optB86b-vdW on r2SCAN geometries predicts that W impurity in cubic ZrC [Fm-3m] (Δμ<sub>i</sub> ≤ 0 and vacancy E<sub>f</sub> ≥ 0 as the only bounds on the rich limits, no limits from other compounds) (remark: the same calculation in r2SCAN missed its lab check; this route is in doubt) has a Zr-rich equilibrium activation enthalpy of diffusion via V_Zr, with its most stable site as the zero of energy of 12.93 eV and an equilibrium activation energy Q for diffusion via Zr vacancies in the C-rich limit, measured from its lowest-energy site of 11.74 eV.
r²SCAN gives Os impurity in orthorhombic ZrSi<sub>2</sub> [Cmcm] (Δμ<sub>i</sub> ≤ 0 and vacancy E<sub>f</sub> ≥ 0 as the only bounds on the rich limits, no limits from other compounds) (remark: this method missed its lab check; this route is in doubt) a Zr-rich equilibrium activation enthalpy of diffusion via V_Zr, with its most stable site as the zero of energy of 10.03 eV and an equilibrium activation energy Q for diffusion via Zr vacancies in the Si-rich limit, measured from its lowest-energy site of 6.86 eV.
r²SCAN predicts that Y impurity in hexagonal ZrB<sub>2</sub> [P6/mmm] (Δμ<sub>i</sub> ≤ 0 and vacancy E<sub>f</sub> ≥ 0 as the only bounds on the rich limits, no limits from other compounds) (remark: this method missed its lab check; may not be converged with the cell's size; this route is in doubt) has a Zr-rich equilibrium activation enthalpy of diffusion via V_Zr, with its most stable site as the zero of energy of 11.35 eV and an equilibrium activation energy Q for diffusion via Zr vacancies in the B-rich limit, measured from its lowest-energy site of 8.15 eV.